{"compound": "LaY2Rh3", "space_group": "P-3m1, No. 164", "method": "r²SCAN", "La 5d orbital occupancy per atom": 2.2, "occupied La 5d band center relative to the Fermi level [eV]": -2.60, "La 4f orbital occupancy per atom": 0.2, "occupied La 4f band center relative to the Fermi level [eV]": -1.99, "Y 4d orbital occupancy per atom": 1.9, "occupied Y 4d band center relative to the Fermi level [eV]": -2.42}
{"compound": "PdAl2", "space_group": "Pnma, No. 62", "method": "r²SCAN", "resistivity–mean free path product along the worst axis [×10⁻¹⁶ Ω m²]": 27.2}
{"compound": "Ba6Sn7S20", "space_group": "C2/c, No. 15", "method": "HSE06", "calculated band gap [eV]": 2.6}
{"compound": "RbAuPaTe3", "space_group": "Cmcm, No. 63", "method": "r2SCAN+rVV10", "band center ε_5f − E_VBM of occupied Pa states [eV]": -0.70, "Te 5s orbital occupancy per atom": 1.7, "band center ε_5s − E_VBM of occupied Te states [eV]": -11.29, "Te 5p orbital occupancy per atom": 4.5, "band center ε_5p − E_VBM of occupied Te states [eV]": -2.76}
{"compound": "Co2MnO6", "space_group": "Cmce, No. 64", "method": "r2SCAN+U+rVV10", "convex hull distance ΔE_hull [meV per atom]": 168, "crystallographic density Dx [g/cm3]": 4.85}
{"compound": "YbNi2Zn3", "space_group": "P6/mmm, No. 191", "method": "r²SCAN", "Ni-site Vzz [×10²¹ V/m²]": 2.74, "asymmetry parameter η of the Ni EFG tensor": 0.00, "size of the Ni NMR quadrupolar coupling CQ [MHz]": 10.7, "highest nuclear quadrupole resonance frequency of nickel [MHz]": 5.37, "Zn-site Vzz [×10²¹ V/m²]": 6.49, "asymmetry parameter η of the Zn EFG tensor": 0.55}
{"compound": "C12H17KO", "space_group": "P21, No. 4", "method": "r2SCAN+rVV10", "effective mass of holes in the b direction [mₑ]": 3.2, "mh* (⊥ bc plane) [mₑ]": 22}
{"compound": "CsCoNpS3", "space_group": "Cmcm, No. 63", "method": "r2SCAN+rVV10", "band center ε_5f − E_VBM of occupied Np states [eV]": -1.17, "S 3p orbital occupancy per atom": 4.7, "band center ε_3p − E_VBM of occupied S states [eV]": -3.41}
{"compound": "Mg2SnBi", "space_group": "P1, No. 1", "method": "r2SCAN+rVV10", "Sn 5s orbital occupancy per atom": 1.6, "occupied Sn 5s band center relative to the Fermi level [eV]": -7.57, "Sn 5p orbital occupancy per atom": 3.3, "occupied Sn 5p band center relative to the Fermi level [eV]": -2.67, "Bi 6s orbital occupancy per atom": 1.9, "occupied Bi 6s band center relative to the Fermi level [eV]": -11.29}
{"compound": "Ga2CrMoO6", "space_group": "C2/c, No. 15", "method": "r2SCAN+U", "elastic modulus c46 [GPa]": 10.0}
{"compound": "RbAg2Hg2F7", "space_group": "Immm, No. 71", "method": "HSE06", "calculated band gap [eV]": 1.5}
{"compound": "La4RhAg3", "space_group": "P4/mmm, No. 123", "method": "r²SCAN", "La 5d orbital occupancy per atom": 2.2, "occupied La 5d band center relative to the Fermi level [eV]": -1.89, "La 4f orbital occupancy per atom": 0.2, "occupied La 4f band center relative to the Fermi level [eV]": -1.63, "Rh 4d orbital occupancy per atom": 8.4, "occupied Rh 4d band center relative to the Fermi level [eV]": -2.28}
{"compound": "GdNiSn", "space_group": "Pnma", "method": "r²SCAN", "average net Bader charge per Gd atom [e]": 1.48, "average net Bader charge per Ni atom [e]": -0.81, "average net Bader charge per Sn atom [e]": -0.67}
{"compound": "SrCaBiCmO6", "space_group": "P-1, No. 2", "method": "r²SCAN", "NN Bi–O separation [Å]": 2.10, "Cm–O nearest-neighbor distance [Å]": 2.28, "NN Ca–O separation [Å]": 2.34, "NN Sr–O separation [Å]": 2.49}
{"compound": "TiFeAl2", "space_group": "F-43m, No. 216", "method": "r²SCAN", "calculated band gap [eV]": 0.0}
{"compound": "CdZnTiO4", "space_group": "Cmcm, No. 63", "method": "r²SCAN", "electron density-of-states effective mass [mₑ]": 0.63, "effective density of states for electrons at room temperature [per cm³]": 1.3e+19, "energy separation to the next conduction band [eV]": 0.82, "mh [mₑ]": 1.8, "DOS effective mass m*_DOS (holes) [mₑ]": 1.9, "Nv at room temperature [per cm³]": 6.4e+19}
{"compound": "Ag2TaSbO6", "space_group": "Fm-3m", "method": "r²SCAN", "Ag 4d orbital occupancy per atom": 10, "band center ε_4d − E_VBM of occupied Ag states [eV]": -1.21, "Ta 5d orbital occupancy per atom": 2.4, "band center ε_5d − E_VBM of occupied Ta states [eV]": -4.48, "Sb 5s orbital occupancy per atom": 0.6, "band center ε_5s − E_VBM of occupied Sb states [eV]": -8.85}
{"compound": "Fe3NbV2(PO4)6", "space_group": "R3", "method": "r2SCAN+U", "Fe 3d orbital occupancy per atom": 5.6, "band center ε_3d − E_VBM of occupied Fe states [eV]": -7.48, "Nb 4d orbital occupancy per atom": 2.5, "band center ε_4d − E_VBM of occupied Nb states [eV]": -6.97, "V 3d orbital occupancy per atom": 3.4, "band center ε_3d − E_VBM of occupied V states [eV]": -0.87}
{"compound": "KInSnCl4", "space_group": "I4mm, No. 107", "method": "r2SCAN+rVV10", "convex hull distance ΔE_hull [meV per atom]": 145, "cohesive energy (E_coh) [eV/atom]": 3.13, "crystallographic density Dx [g/cm3]": 2.94, "ΔEf with SOC [eV/atom]": -1.366}
{"compound": "Cu8O8(NO3)", "space_group": "Fmm2, No. 42", "method": "HSE06", "largest absolute integrated magnetization in any Cu atomic sphere [Bohr magnetons]": 0.73, "largest absolute integrated magnetization in any O atomic sphere [Bohr magnetons]": 0.16}
{"compound": "Li2TcI6", "space_group": "R-3, No. 148", "method": "r2SCAN+rVV10 shifted to the HSE06 gap", "n(E ⊥ c) at 589 nm": 3.55, "refractive index along the c axis at 589 nm": 3.47}
{"compound": "C15H11N3O3", "space_group": "Cc", "method": "HSE06", "calculated band gap [eV]": 2.7}
{"compound": "PdAu2Al6", "space_group": "Immm, No. 71", "method": "r²SCAN", "D(EF) [per eV per atom]": 0.32}
{"compound": "ν-dysprosium orthoborate", "space_group": "P-1, No. 2", "method": "r2SCAN shifted to the HSE06 gap", "n∞": 1.80, "ε_inf": 3.23, "index of refraction n for 589 nm light": 1.82, "Δn (long-wavelength limit)": 0.098, "birefringence (λ = 589 nm)": 0.102, "Vd": 64}